Calculated properties

According to LDA+U, KMgZnBO3Cl2 [R3] (remark: doubtful: it includes the strain energy of another functional's geometry) has an energy of mixing from KZn2BO3Cl2 and KMg2BO3Cl2 in the R32 structure of -1.667 meV/atom.